DFT results

## tetragonal ScMg4In5 (P4/mmm)
DFT-r2SCAN results
Sc-3d N(EF) per eV per Sc atom: 0.69
In-5s N(EF) per eV per In atom: 0.088
In-5p N(EF) per eV per In atom: 0.38

## tetragonal KBaAmO4 (I4mm)
DFT-r2SCAN results
V/N: 17.7 Å^3/atom

## hexagonal TaRhP (P-62m)
DFT-r2SCAN results
Vzz(Ta): -20.7 ×10²¹ V/m²
ηQ(Ta): 0.10
modulus of the tantalum nuclear quadrupole coupling e²Qq/h: 1588 MHz
highest Ta NQR frequency: 340 MHz
Vzz(Rh): -4.59 ×10²¹ V/m²
ηQ(Rh): 0.58

## orthorhombic Zr3Ni4Ge2Si2 (Immm)
DFT-r2SCAN results
interband ε2 at 3 eV: 14
interband ε2 at 5 eV: 11

## tetragonal Ta6NbRu (I4/mmm), 99Ru Mössbauer spectroscopy
DFT-r2SCAN results
Ru isomer shift relative to Ru metal: 0.02 mm/s
Ru quadrupole interaction eQV_zz: 0.21 mm/s
Vzz(Ru): 2.68 ×10²¹ V/m²
ηQ(Ru): 0.00

## triclinic Co5(P2O7)4 (P-1)
r2SCAN+U results
V/N: 12.3 Å^3/atom

## orthorhombic NbCu (Cmcm)
DFT-r2SCAN results
E_form: 0.06 eV per atom

## tetragonal Ti2Cu2GeSiAs2 (P-4m2)
DFT-r2SCAN results
C11: 245 GPa
C12: 87.3 GPa
C13: 81.8 GPa
C33: 172 GPa
C44: 71.2 GPa
C66: 98.8 GPa

## tetragonal La2Pd4Ga3Sb (P-4m2)
DFT-r2SCAN results
interband ε2 at 0.5 eV: 75
interband ε2 at 0.75 eV: 57
interband ε2 at 1 eV: 36
interband ε2 at 1.25 eV: 29
interband ε2 at 1.5 eV: 21
interband ε2 at 2 eV: 15

## CrMn2FeN (P4/mmm)
DFT-r2SCAN results
E_form: -0.21 eV per atom

## monoclinic Bi(HF)(BF4)2F (P21/m)
r2SCAN+rVV10 results
valence band DOS mass: 7.3 m_e
effective DOS Nv (T = 300 K): 4.9e+20 cm⁻³
splitting of the top two valence bands: 0.14 eV

## rhombohedral La2CF (R-3m)
DFT-r2SCAN results
product of resistivity and electron mean free path along the least favourable axis: 20.2 ×10⁻¹⁶ Ω m²

## monoclinic Rb2WCl6 (C2/m)
DFT-HSE06 results
largest sphere-integrated W moment magnitude: 1.22 μ_B

## monoclinic BaSr2Al2As4 (C2/m)
r2SCAN+rVV10 results
mean Bader charge on barium atoms: 1.33 e
mean Bader charge on strontium atoms: 1.44 e
mean Bader charge on aluminum atoms: 1.95 e
mean Bader charge on arsenic atoms: -2.03 e

## HfZrAs2 (P63mc)
DFT-r2SCAN results
Hf–As nearest-neighbor distance: 2.65 angstrom
Zr–As nearest-neighbor distance: 2.68 angstrom

## cubic LaScF6 (Fm-3m)
DFT-r2SCAN results
E_form: -4.28 eV per atom